Task: estimate the HSE06 result for MnK2RbS4 (I-42m).
Answer: theoretical band-gap energy 1.9 eV

Q: What does r²SCAN give for Ta6NbAl (Pm-3)?
A: The absorption cross section per unit volume of a small sphere in water from 400 to 700 nm is 13 μm²/μm³ and the absorption cross section per unit volume of a small sphere in water from 700 to 1350 nm is 3.1 μm²/μm³.